* amorphous InGaZnO4 (a-InGaZnO4), Zn atom (neighbours O at 1.96, 2.01, 2.04 and 2.21 Å; H at 1.66 Å; nearest metal Ga at 2.91 Å; 1.66 Å from the defect) at interstitial H (charge 0; as H on metal; nearest metals Zn at 1.7 Å, Ga at 2.4 Å, In at 2.7 Å, Zn at 2.8 Å and Ga at 2.9 Å): LAK on r²SCAN geometries (remark: a learned potential made the glass; the structure isn't a minimum in HSE06; the isotropic part lacks core polarization; this form is never the stable one in HSE06) isotropic HFCC of ⁶⁷Zn 6.0 MHz, ⁶⁷Zn hyperfine tensor eigenvalue closest to zero 8.6 MHz, ⁶⁷Zn hyperfine principal value (intermediate in magnitude) -16.3 MHz, zinc-67 principal hyperfine parameter A of largest magnitude 25.8 MHz
* amorphous phase of In-Ga-Zn-O with 1:3:6 cation stoichiometry, Zn atom (neighbours O at 1.96, 2.01, 2.15, 2.20 and 2.41 Å; H at 1.81 Å; nearest metal Zn at 2.82 Å; 1.81 Å from the defect) at interstitial H (charge 0; as H on metal; nearest metals Zn at 1.8 Å, Zn at 1.8 Å, Ga at 2.9 Å, Ga at 2.9 Å and Zn at 3.2 Å): r2SCAN meta-GGA (remark: a learned potential made the glass; the structure isn't a minimum in HSE06; the isotropic part lacks core polarization; this form is never the stable one in HSE06) isotropic HFCC of ⁶⁷Zn -19.0 MHz, ⁶⁷Zn hyperfine tensor eigenvalue closest to zero -3.1 MHz, ⁶⁷Zn hyperfine principal value (intermediate in magnitude) -25.3 MHz, zinc-67 principal hyperfine parameter A of largest magnitude -28.6 MHz
* amorphous oxide of Ga and Zn in the atomic ratio 1:2, Zn atom (neighbours O at 1.90, 1.95, 2.11 and 2.36 Å; H at 1.62 Å; nearest metal Zn at 2.83 Å; 1.62 Å from the defect) at interstitial H (charge 0; as H on metal; nearest metals Zn at 1.6 Å, Zn at 1.7 Å, Ga at 2.6 Å, Zn at 2.7 Å and Zn at 2.9 Å): LAK on r²SCAN geometries (remark: a learned potential made the glass; the structure isn't a minimum in HSE06; the isotropic part lacks core polarization; this form is never the stable one in HSE06) isotropic HFCC of ⁶⁷Zn 26.7 MHz, ⁶⁷Zn hyperfine tensor eigenvalue closest to zero 14.4 MHz, ⁶⁷Zn hyperfine principal value (intermediate in magnitude) 26.9 MHz, zinc-67 principal hyperfine parameter A of largest magnitude 38.7 MHz
* amorphous phase of In-Ga-Zn-O with 1:2:1 cation stoichiometry, Zn atom (neighbours O at 1.90, 1.94 and 2.00 Å; nearest metal Ga at 2.85 Å; 1.85 Å from the defect) with the most spin in its sphere at an O vacancy (charge +1; the missing O was bonded to 1 Ga and 3 Zn; nearest metals Zn at 1.8 Å, Zn at 1.8 Å, Zn at 2.1 Å, Ga at 2.7 Å and In at 3.5 Å): r2SCAN meta-GGA (remark: not checked against measurements; a learned potential made the glass; it may ionize in a larger cell; the isotropic part lacks core polarization; this form is never the stable one in HSE06) isotropic HFCC of ⁶⁷Zn 254 MHz, ⁶⁷Zn hyperfine tensor eigenvalue closest to zero 244 MHz, ⁶⁷Zn hyperfine principal value (intermediate in magnitude) 248 MHz, zinc-67 principal hyperfine parameter A of largest magnitude 271 MHz
* amorphous Ga-Zn oxide (Ga:Zn = 1:1), Zn atom (neighbours O at 1.84, 1.89 and 2.13 Å; nearest metal Ga at 2.72 Å; 2.14 Å from the defect) at an O vacancy holding one H (charge 0; as H on metal; the missing O was bonded to 2 Ga and 2 Zn; nearest metals Ga at 1.6 Å, Ga at 1.7 Å, Zn at 2.1 Å, Zn at 2.4 Å and Zn at 2.9 Å): HSE06 on r²SCAN geometries (remark: not checked against measurements; a learned potential made the glass; the isotropic part lacks core polarization; this form is never the stable one in HSE06) isotropic HFCC of ⁶⁷Zn 107 MHz, ⁶⁷Zn hyperfine tensor eigenvalue closest to zero 97.0 MHz, ⁶⁷Zn hyperfine principal value (intermediate in magnitude) 100 MHz, zinc-67 principal hyperfine parameter A of largest magnitude 123 MHz
* amorphous oxide of Ga and Zn in the atomic ratio 1:5, Zn atom (neighbours O at 1.93, 1.98, 2.02 and 2.07 Å; nearest metal Zn at 2.77 Å; 5.26 Å from the defect) at an O vacancy (charge +1; the missing O was bonded to 4 Zn; nearest metals Zn at 1.7 Å, Zn at 1.9 Å, Zn at 2.1 Å, Zn at 2.5 Å and Zn at 3.4 Å): LAK on r²SCAN geometries (remark: not checked against measurements; a learned potential made the glass; the isotropic part lacks core polarization; this form is never the stable one in HSE06) isotropic HFCC of ⁶⁷Zn 5.0 MHz, ⁶⁷Zn hyperfine tensor eigenvalue closest to zero 4.5 MHz, ⁶⁷Zn hyperfine principal value (intermediate in magnitude) 4.6 MHz, zinc-67 principal hyperfine parameter A of largest magnitude 6.0 MHz
* amorphous oxide of In and Zn in the atomic ratio 1:5, Zn atom (neighbours O at 1.86, 1.94 and 1.98 Å; nearest metal Zn at 2.62 Å; 2.21 Å from the defect) at an O vacancy holding one H (charge 0; as H on metal; the missing O was bonded to 1 In and 2 Zn; nearest metals In at 1.7 Å, Zn at 2.2 Å, Zn at 2.5 Å, Zn at 2.6 Å and Zn at 3.1 Å): HSE06 on r²SCAN geometries (remark: not checked against measurements; a learned potential made the glass; the isotropic part lacks core polarization; this form is never the stable one in HSE06) isotropic HFCC of ⁶⁷Zn 11.2 MHz, ⁶⁷Zn hyperfine tensor eigenvalue closest to zero 4.0 MHz, ⁶⁷Zn hyperfine principal value (intermediate in magnitude) 7.0 MHz, zinc-67 principal hyperfine parameter A of largest magnitude 22.7 MHz
* amorphous In-Ga-Zn oxide (In:Ga:Zn = 1:1:4), Zn atom (neighbours O at 1.88, 1.91 and 1.93 Å; nearest metal Zn at 2.87 Å; 2.27 Å from the defect) at an O vacancy (charge +1; the missing O was bonded to 4 Zn; nearest metals Zn at 1.9 Å, Zn at 2.1 Å, Zn at 2.3 Å, Zn at 3.1 Å and In at 3.5 Å): HSE06 on r²SCAN geometries (remark: not checked against measurements; a learned potential made the glass; the isotropic part lacks core polarization; this form is never the stable one in HSE06) isotropic HFCC of ⁶⁷Zn 12.8 MHz, ⁶⁷Zn hyperfine tensor eigenvalue closest to zero 8.2 MHz, ⁶⁷Zn hyperfine principal value (intermediate in magnitude) 11.8 MHz, zinc-67 principal hyperfine parameter A of largest magnitude 18.5 MHz
* amorphous phase of In-Ga-Zn-O with 1:4:1 cation stoichiometry, Zn atom (neighbours O at 1.90, 1.92, 2.00 and 2.23 Å; H at 1.76 Å; nearest metal Zn at 2.82 Å; 1.76 Å from the defect) at interstitial H (charge 0; as H on metal; nearest metals Zn at 1.7 Å, Zn at 1.8 Å, Ga at 2.9 Å, Ga at 3.0 Å and In at 3.1 Å): r2SCAN meta-GGA (remark: a learned potential made the glass; the structure isn't a minimum in HSE06; the isotropic part lacks core polarization; this form is never the stable one in HSE06) isotropic HFCC of ⁶⁷Zn -46.6 MHz, ⁶⁷Zn hyperfine tensor eigenvalue closest to zero -28.8 MHz, ⁶⁷Zn hyperfine principal value (intermediate in magnitude) -49.8 MHz, zinc-67 principal hyperfine parameter A of largest magnitude -61.2 MHz
* amorphous In-Ga-Zn oxide (In:Ga:Zn = 5:1:6), Zn atom (neighbours O at 1.90, 1.96, 2.00 and 2.22 Å; nearest metal Zn at 3.02 Å; 2.61 Å from the defect) at interstitial H (charge 0; as H on metal; nearest metals Ga at 1.8 Å, Zn at 2.6 Å, Zn at 2.7 Å, Ga at 2.7 Å and In at 3.1 Å): LAK on r²SCAN geometries (remark: a learned potential made the glass; the isotropic part lacks core polarization; this form is never the stable one in HSE06) isotropic HFCC of ⁶⁷Zn -13.9 MHz, ⁶⁷Zn hyperfine tensor eigenvalue closest to zero -13.3 MHz, ⁶⁷Zn hyperfine principal value (intermediate in magnitude) -13.9 MHz, zinc-67 principal hyperfine parameter A of largest magnitude -14.3 MHz
* amorphous phase of In-Ga-Zn-O with 1:3:2 cation stoichiometry, Zn atom (neighbours O at 1.92, 1.94 and 2.05 Å; nearest metal Ga at 2.70 Å; 2.34 Å from the defect) at an O vacancy (charge +1; the missing O was bonded to 1 In, 1 Ga and 1 Zn; nearest metals In at 2.3 Å, Zn at 2.3 Å, Ga at 2.6 Å, Zn at 3.2 Å and Ga at 3.6 Å): LAK on r²SCAN geometries (remark: not checked against measurements; a learned potential made the glass; it may ionize in a larger cell; the isotropic part lacks core polarization; this form is never the stable one in HSE06) isotropic HFCC of ⁶⁷Zn 188 MHz, ⁶⁷Zn hyperfine tensor eigenvalue closest to zero 181 MHz, ⁶⁷Zn hyperfine principal value (intermediate in magnitude) 182 MHz, zinc-67 principal hyperfine parameter A of largest magnitude 202 MHz